DFT results

formula  space group  case  theory  result
Ba2SbTe5  I4mm  -  r²SCAN  lattice constant a 8.353 Å; lattice constant c 8.819 Å
In8Te2Se3S3  Cm  sheet, 2 layers  MS1  computed smallest direct gap 1.222 eV